Ag₄CuAuN₂Te₈ (P4̄, tetragonal)
functional: PET-MAD-S 1.6 (machine-learned potential)
remark: doubtful: the cell and its end members may not have kept one structure
energy of mixing from Ag2CuNTe4 and Ag2AuNTe4 in the P-421m structure: 2.133 meV/atom